Simulation summary

| Compound | Space group | Method | Lowest optical phonon at the zone centre (negative if imaginary) [cm⁻¹] |
|---|---|---|---|
| hexagonal Sn2Cu2Pd | P-6m2 | GGA-PBEsol | 38.82 |